First-principles data

Q: What does r²SCAN+SOC give for tetragonal Al2Mo2Ti in P4/mbm, no. 127?
A: The formation energy per atom is -0.27 eV/atom.